{"compound": "Re3SnAs6", "space_group": "I4/mmm", "system": "element: Sn", "method": "r²SCAN+rVV10, harmonic", "one-dimensional root-mean-square displacement of tin at 298 K from dispersion-corrected r2SCAN [Å]": 0.063}